PdAu4In, slab cut parallel to the (100) plane, about 9 Å thick (on the ordered crystal's own axes), with Ag for the outermost Au | MGGAC (remark: doubtful) | density of electronic states g(E) within roughly 0.2 eV on either side of the Fermi level 0.458 states/eV per atom
BaCa2Mg2In2 in R-3m | r2SCAN+D4 | density of electronic states g(E) within roughly 0.2 eV on either side of the Fermi level 0.365 states/eV per atom
Ta2Ru3Al in P4/mmm | optB88-vdW | density of electronic states g(E) within roughly 0.2 eV on either side of the Fermi level 0.810 states/eV per atom
Ti8ZnSb2 in C2/m, (001) face, 19.1 Å film | HISS | density of electronic states g(E) within roughly 0.2 eV on either side of the Fermi level 0.639 states/eV per atom
WTaAs3 in C2/m | DFT-PBEsol | density of electronic states g(E) within roughly 0.2 eV on either side of the Fermi level 0.420 states/eV per atom
ZrNi5Al4 in P4/mmm | DFT-HSE06 | density of electronic states g(E) within roughly 0.2 eV on either side of the Fermi level 0.452 states/eV per atom
PdAu4Ag4 in I4/mmm, (100) face, 8.6 Å film | DFT-r2SCAN (remark: doubtful) | density of electronic states g(E) within roughly 0.2 eV on either side of the Fermi level 0.341 states/eV per atom
TiNb2Mo3 in Cmm2, (010) surface, 6.8 Å film | DFT-PBEsol | density of electronic states g(E) within roughly 0.2 eV on either side of the Fermi level 1.302 states/eV per atom
Sr3Co2O4Cl2 in I4/mmm, (101) surface, 7.6 Å film | r2SCAN+rVV10 | density of electronic states g(E) within roughly 0.2 eV on either side of the Fermi level 0.070 states/eV per atom | maximum spin magnetic moment on a single atom 2.396 μ_B
Sc3Ir2Cu in Cmmm, (100) surface, 6.8 Å film | DFT-PBEsol | density of electronic states g(E) within roughly 0.2 eV on either side of the Fermi level 0.655 states/eV per atom
BaZn2Bi2 in I4/mmm | DFT-PBEsol | density of electronic states g(E) within roughly 0.2 eV on either side of the Fermi level 0.272 states/eV per atom
Ta6RhPt5 in Immm, (001) face, 17.8 Å film | DFT-HSE06 | density of electronic states g(E) within roughly 0.2 eV on either side of the Fermi level 0.522 states/eV per atom